With r²SCAN, we obtain for Y4Pd2InGe4 (C2/m) an interband ε_2 at 3 eV of 15 and an interband ε_2 at 5 eV of 8.6.
Calculations on BaRuIn2Ga (P4/mmm) with r²SCAN yield an interband ε_2 at 3 eV of 14 and an interband ε_2 at 5 eV of 5.2.
With r²SCAN, we obtain for SrLaPt2P2 (P63/mmc) an interband ε_2 at 0.5 eV of 7.1, an interband ε_2 at 0.75 eV of 17, an interband ε_2 at 1 eV of 24, an interband ε_2 at 1.25 eV of 22, an interband ε_2 at 1.5 eV of 13 and an interband ε_2 at 2 eV of 7.3.
Calculations on BaAu (Cmcm) with r²SCAN yield an interband ε_2 at 0.5 eV of 24, an interband ε_2 at 0.75 eV of 19, an interband ε_2 at 1 eV of 15, an interband ε_2 at 1.25 eV of 16, an interband ε_2 at 1.5 eV of 12 and an interband ε_2 at 2 eV of 5.6.